{"formula": "rubidium silver tantalum sulfide (Rb2AgTaS4)", "sg": "Fddd, No. 70", "case": "(010) facet, film 6.8 angstroms in thickness", "xc": "PET-OMAD-S (machine-learned potential)", "surface energy [J m⁻²]": 0.18}
{"formula": "W-Co-Ni compound WCo2Ni", "sg": "I-4m2, No. 119", "case": "(100) facet, film 7.1 angstroms in thickness", "xc": "HSE06", "remark": "doubtful: it includes the strain energy of another functional's geometry", "surface energy [J m⁻²]": 2.60}
{"formula": "scandium zirconium germanide (ScZrGe)", "sg": "P4/nmm, No. 129", "case": "(001) facet, film 15.0 angstroms in thickness", "xc": "LDA", "remark": "doubtful: it includes the strain energy of another functional's geometry", "surface energy [J m⁻²]": 1.10}
{"formula": "Y-Ru-Cu compound Y4RuCu3", "sg": "P4/mmm, No. 123", "case": "(110) facet, film 4.8 angstroms in thickness", "xc": "PET-OMat-S (machine-learned potential)", "surface energy [J m⁻²]": 0.95}
{"formula": "scandium aluminum oxide (Sc6Al2O)", "sg": "Fm-3m, No. 225", "case": "(111) facet, film 5.1 angstroms in thickness", "xc": "SevenNet-0 (machine-learned potential)", "surface energy [J m⁻²]": 1.33}
{"formula": "alpha-cristobalite SiO2 (101) surface", "case": "film 8.2 angstroms in thickness", "xc": "non-SCC DFTB (tight binding)", "surface energy [J m⁻²]": 1.12, "measured": "SiO2 (amorphous, fused silica): mean surface energy 0.3 J/m² (approximate, solid-vapour)"}
{"formula": "CaPd4Bi2", "sg": "P42/mnm", "case": "(100) surface, 12.0 Å film", "xc": "r2SCAN", "surface energy [J m⁻²]": 0.78}
{"formula": "Sc-Ir-In compound Sc5Ir4In", "sg": "P4/mmm, No. 123", "case": "(110) facet, film 8.8 angstroms in thickness", "xc": "vdW-DF3-opt1", "surface energy [J m⁻²]": 1.85}
{"formula": "YSeF (11-20) surface", "sg": "P6_3/mmc, No. 194", "case": "film 5.9 angstroms in thickness", "xc": "HSE06", "surface energy [J m⁻²]": 0.75}
{"formula": "hexagonal Pt3U (0001) surface", "case": "film 7.4 angstroms in thickness", "xc": "rVV10", "surface energy [J m⁻²]": 1.58}
{"formula": "Sc-Hf-Cu compound Sc4HfCu5", "sg": "P4/mmm, No. 123", "case": "(101) facet, film 9.4 angstroms in thickness", "xc": "MS1", "remark": "doubtful: it includes the strain energy of another functional's geometry", "surface energy [J m⁻²]": 1.82}
{"formula": "LaRuFeP2", "sg": "I-4m2", "case": "(100) surface, 9.8 Å film", "xc": "LDA", "remark": "doubtful: it includes the strain energy of another functional's geometry", "surface energy [J m⁻²]": 1.99}
{"formula": "Pt2Au", "sg": "P-3m1", "case": "(0001) surface, 13.9 Å film", "xc": "WC", "remark": "doubtful: it includes the strain energy of another functional's geometry", "surface energy [J m⁻²]": 1.63}
{"formula": "silver copper indium sulfide (AgCuIn2S4)", "sg": "I-42m, No. 121", "case": "(100) facet, film 5.6 angstroms in thickness", "xc": "PBEsol", "surface energy [J m⁻²]": 0.58}
{"formula": "Hf-Ti-In compound Hf3TiIn", "sg": "Cmcm, No. 63", "case": "(001) facet, film 4.4 angstroms in thickness", "xc": "PET-OMAD-S (machine-learned potential)", "surface energy [J m⁻²]": 1.45}
{"formula": "trirutile Ta2ZnO6 (100) surface", "case": "film 4.7 angstroms in thickness", "xc": "MACE-MPA-0 (machine-learned potential)", "surface energy [J m⁻²]": 0.79}
{"formula": "MgPt8", "sg": "I4/mmm", "case": "(110) surface, 5.9 Å film", "xc": "HSE06", "remark": "doubtful: it includes the strain energy of another functional's geometry", "surface energy [J m⁻²]": 1.98}
{"formula": "chromium aluminum telluride (Cr4AlTe8)", "sg": "F-43m, No. 216", "case": "(001) facet, film 11.1 angstroms in thickness", "xc": "MACE-MPA-0 (machine-learned potential)", "surface energy [J m⁻²]": 0.21}
{"formula": "Ta4ZnGaC2", "sg": "P-6m2", "case": "(11-20) surface, 7.7 Å film", "xc": "PBEsol", "surface energy [J m⁻²]": 2.93}
{"formula": "L12 InAg3 (311) surface", "case": "film 3.7 angstroms in thickness", "xc": "WC", "remark": "doubtful: it includes the strain energy of another functional's geometry", "surface energy [J m⁻²]": 1.14}
{"formula": "SrGaSb", "sg": "Pnma", "case": "(110) surface, 8.3 Å film", "xc": "PET-OMAD-S (machine-learned potential)", "surface energy [J m⁻²]": 0.58}
{"formula": "Pd-Cu-Ga compound Pd4Cu3Ga2", "sg": "P-3m1, No. 164", "case": "(10-10) facet, film 7.2 angstroms in thickness", "xc": "HSE06", "remark": "doubtful: it includes the strain energy of another functional's geometry", "surface energy [J m⁻²]": 1.55}
{"formula": "Fe-Ir-Al compound Fe2IrAl3", "sg": "P4/mmm, No. 123", "case": "(101) facet, film 11.0 angstroms in thickness", "xc": "r2SCAN", "remark": "doubtful: it includes the strain energy of another functional's geometry", "surface energy [J m⁻²]": 2.06}
{"formula": "Pt-Cu compound Pt3Cu2", "sg": "P4/m, No. 83", "case": "(110) facet, film 4.3 angstroms in thickness", "xc": "r2SCAN", "surface energy [J m⁻²]": 2.12}
{"formula": "Ag-Cu-Ni-Sn compound AgCuNiSn", "sg": "P2_1/m, No. 11", "case": "(010) facet, film 6.5 angstroms in thickness", "xc": "vdW-DF2", "remark": "doubtful: it includes the strain energy of another functional's geometry", "surface energy [J m⁻²]": 0.36}
{"formula": "Zr4IrGa", "sg": "I422", "case": "(100) surface, 9.9 Å film", "xc": "r2SCAN", "surface energy [J m⁻²]": 2.05}
{"formula": "Mo2AsS2 (010) surface", "sg": "P2_1/m, No. 11", "case": "film 9.5 angstroms in thickness", "xc": "SevenNet-l3i5 (machine-learned potential)", "surface energy [J m⁻²]": 1.00}
{"formula": "Fe-Co-Pd compound Fe5Co4Pd", "sg": "P4/m, No. 83", "case": "(110) facet, film 9.0 angstroms in thickness", "xc": "MACE-MPA-0 (machine-learned potential)", "surface energy [J m⁻²]": 2.56}
{"formula": "Sc-Zn-Al compound Sc3ZnAl2", "sg": "P4/mmm, No. 123", "case": "(110) facet, film 9.3 angstroms in thickness", "xc": "PBEsol", "surface energy [J m⁻²]": 1.46}
{"formula": "Ti-Ru-Rh-In compound TiRuRhIn", "sg": "F-43m, No. 216", "case": "(110) facet, film 6.6 angstroms in thickness", "xc": "r2SCAN", "surface energy [J m⁻²]": 2.03}
{"formula": "NaO2Cl (100) surface", "sg": "C2/c, No. 15", "case": "film 14.5 angstroms in thickness", "xc": "MACE-MPA-0 (machine-learned potential)", "surface energy [J m⁻²]": 0.26}
{"formula": "Ga3NAsSb (100) surface", "sg": "Imm2, No. 44", "case": "film 5.6 angstroms in thickness", "xc": "HISS", "remark": "doubtful: it includes the strain energy of another functional's geometry", "surface energy [J m⁻²]": 0.58}